Ta3Cr, (110) thin film, thickness ≈ 9 Å by PBEsol → computed band gap 0.00 eV
tetragonal Nb4ZnSi (space group P4/mcc), Al incorporated on the Si sublattice, 1 out of 4 by HSE06 → density of states within about 0.4 eV of the Fermi level 0.532 states/eV per atom
monoclinic TiMnO4 (space group P2/c) by SevenNet-0 (machine-learned potential) (remark: not the ground state) → shear modulus (Hill average) 77.72 GPa, Young's modulus (Hill average) 204.7 GPa, Poisson's ratio (Hill average) 0.317, longitudinal speed of sound in a polycrystal 7.944 km/s, transverse speed of sound in a polycrystal 4.114 km/s, elastic Debye temperature 635.3 K
orthorhombic In4GaAlAs6 (space group C222), Pb incorporated on the In sublattice (site 1 of 2), 1 out of 8 by r2SCAN (remark: doubtful) → substitution energy 1.38 eV
tetragonal IrRh8 (space group I4/mmm) by PBEsol+DMFT → largest lasting moment of a d shell in the paramagnet 0.126 μB, largest instantaneous moment of a d shell 1.318 μB, mass enhancement of the quasiparticles 1.185
orthorhombic HfNb2WSi2 (space group Fmm2) by AM05 → density of states within about 0.4 eV of the Fermi level 0.663 states/eV per atom
monoclinic Cr2Hf2C3 (001) (space group C2/m), 9.7 Å thick film by r2SCAN (remark: doubtful) → magnetic moment 0.26 μB per atom
tetragonal AgCd2AlSe4 (100) (space group I-42m), 6.0 Å thick film by PBEsol → surface energy 0.55 J/m²
MgCu2GeSe4 (space group I-42m), (100) surface, 8.6 Å film by HISS (remark: doubtful: it includes the strain energy of another functional's geometry) → surface energy 0.86 J/m²
Ga5N2P2As (space group Imm2), (100) surface, 5.5 Å film by HISS → computed band gap 1.03 eV
orthorhombic NaLiH2Se2 (space group Pnn2) by PBEsol → static dielectric constant 7.4
cubic TaRhCu4 (space group F-43m) by LDA → density of states within about 0.4 eV of the Fermi level 0.419 states/eV per atom